With r²SCAN, we obtain for interstitial H at the coincidence interface of Al3Sc(111) with Ru(0001) (one solute atom per 0.87 nm², matched at 3:13 surface cells, rotated by 16.1°, Ru strained by 2.7% and 2.7%) (remark: not checked against measurements; an idealized interface, with no sites tried inside the Ru) an E_seg,min (bulk interstitial reference in Al3Sc, negative = bound) of -0.64 eV. With PBEsol, we obtain for Al3Sc(111)/α-quartz SiO2(0001) CSL heterointerface (O-terminated SiO2) with interstitial B (0.87 nm² of interface per solute atom, surface cell ratio 3:4, relative rotation 30°, residual SiO2 strain 1.7% / 1.7%) (remark: not checked against measurements; an idealized interface, with no sites tried inside the SiO2; the partner has distorted; a lower structure may exist) an E_seg,min (bulk interstitial reference in Al3Sc, negative = bound) of -1.78 eV. Calculations on interstitial H at the Σ11 (113)[1-10] symmetric tilt grain boundary in L12 Al3Sc (area per solute atom of 1.11 nm²) with r²SCAN (remark: not checked against measurements) yield an E_seg,min (bulk interstitial reference in Al3Sc, negative = bound) of -0.81 eV.